1. AlGa2In3As6 (Pmm2): DFT-PBEsol calculated occupied-unoccupied gap 0.096 eV
2. MnS2, sheet: PBEsol+U calculated occupied-unoccupied gap 0.000 eV
3. Al2In2AsSb3 (P-4m2), neutral V_Al defect, supercell of 32 atoms: SCAN+rVV10 calculated occupied-unoccupied gap 0.000 eV
4. AlIn3P2As2 (P3m1), neutral P_Al defect, supercell of 32 atoms: sX-LDA calculated occupied-unoccupied gap 0.000 eV
5. NiBaO3 (P6_3mc), Rh_Ni defect, sublattice concentration 1/6: hybrid DFT (HSE06) calculated occupied-unoccupied gap 1.931 eV, total magnetization of the cell 1 Bohr magnetons, maximum spin magnetic moment on a single atom 0.647 Bohr magnetons
6. In2PSb (P1), neutral Sb vacancy (site 1 of 2), 36-atom cell: hybrid DFT (HSE06) (remark: doubtful: a missing or small moment may come from starting with too little spin, or none) calculated occupied-unoccupied gap 0.000 eV
7. chalcopyrite CuBSe2 (I-42d), Ti substituting for Cu, 1 in 8: BEEF-vdW calculated occupied-unoccupied gap 0.000 eV
8. ε-FeSi (P213), Ru substituting for Si, 1 in 16: AM05 (remark: doubtful: the moment doesn't fit the electron count, so bands are partly filled on this k-mesh) calculated occupied-unoccupied gap 0.000 eV